{"formula": "WP", "sg": "P-6m2, No. 187", "xc": "DFT-r2SCAN", "energy of formation [eV per atom]": -0.41}
{"formula": "ordered Cd0.5Zn0.5S", "sg": "P3m1, No. 156", "xc": "mBJ", "mean electron mass [electron masses]": 0.30}
{"formula": "NiPd4Ti3Si8", "sg": "Pm, No. 6", "case": "-0.5% uniaxial strain along [100]", "xc": "DFT-PBE", "volume [Å³ per atom]": 14.6}
{"formula": "HgCd5S6", "sg": "P3m1, No. 156", "xc": "DFT-r2SCAN", "theoretical band gap [eV]": 1.05}
{"formula": "ZrN", "sg": "P6_3/mmc, No. 194", "xc": "PET-OMAD-S (machine-learned potential)", "shear modulus (Hill average) [GPa]": 113.5, "Young's modulus (Hill average) [GPa]": 291.3, "elastic constant C11 [GPa]": 368.8, "elastic constant C12 [GPa]": 108.0, "elastic constant C13 [GPa]": 149.5, "elastic constant C33 [GPa]": 493.1, "experiment": "ZrN (fcc, Fm-3m): Young's modulus 510 GPa; ZrN (rock salt, Fm-3m): shear modulus 153 GPa (average shear modulus)"}
{"formula": "MoTi2HfN4", "sg": "P3m1, No. 156", "case": "at 3 GPa", "xc": "SCAN", "density of states within about 0.2 eV of the Fermi level [states/eV per atom]": 0.537}
{"formula": "Pd", "sg": "Fm-3m", "xc": "DFT (LDA)", "density of states within about 0.2 eV of the Fermi level [states/eV per atom]": 2.047, "mean Fermi velocity [10⁵ m/s]": 3.097, "shear modulus (Hill average) [GPa]": 57.37, "Young's modulus (Hill average) [GPa]": 158.8, "elastic constant C11 [GPa]": 272.9, "elastic constant C12 [GPa]": 205.1, "experiment": "shear modulus 46.15 GPa (cubic, 298 K), Young's modulus 117 GPa (cold worked), C11 226.1 GPa (single crystal, 300 K), C12 176.1 GPa (fcc, 0 K)"}
{"formula": "GeTiO4", "sg": "Cmmm", "xc": "GW (G0W0@PBEsol)", "theoretical smallest direct gap [eV]": 2.809}
{"formula": "Na6AsBi", "sg": "P-6m2, No. 187", "xc": "DFT-PBE", "remark": "doubtful", "shear modulus (Hill average) [GPa]": 10.01, "Young's modulus (Hill average) [GPa]": 25.65, "elastic constant C11 [GPa]": 35.94, "elastic constant C12 [GPa]": 18.67, "elastic constant C13 [GPa]": 4.81, "elastic constant C33 [GPa]": 47.20}
{"formula": "Zn6S5Se", "sg": "P-4m2", "case": "+1.5% uniaxial strain along [110]", "xc": "PET-OMat-S (machine-learned potential)", "energy relative to the unstrained cell [meV/atom]": 0.899, "uniaxial stress, positive in tension [GPa]": 0.907}
{"formula": "Zn4Mn3Fe", "sg": "P4/mmm, No. 123", "xc": "DFT-PBE", "net moment [μB per atom]": 1.32}
{"formula": "MnAg7As4", "sg": "P-42m, No. 111", "case": "at 1 GPa", "xc": "DFT-PBE", "density of states within about 0.4 eV of the Fermi level [states/eV per atom]": 0.333, "spin polarisation near the Fermi level [%]": 22.35, "largest spin moment on one atom [μB]": 3.162}
{"formula": "CuCoGeSi", "sg": "Pm, No. 6", "xc": "DFT-PBEsol", "density of states within about 0.2 eV of the Fermi level [states/eV per atom]": 0.350}
{"formula": "SbGaS2Te", "sg": "Imm2", "case": "at 4 GPa", "xc": "DFT-r2SCAN", "volume [Å³ per atom]": 26.6}
{"formula": "wurtzite MgTe", "sg": "P63mc", "case": "+2.4% biaxial strain in the (0001) plane", "xc": "GW (G0W0@PBE)", "theoretical smallest direct gap [eV]": 3.392, "experiment": "unstrained MgTe (β, wurtzite, P63mc): band gap 3.49 eV (direct)"}
{"formula": "ScGaInAs3", "sg": "I4mm, No. 107", "xc": "DFT-PBE", "theoretical band gap [eV]": 0.00}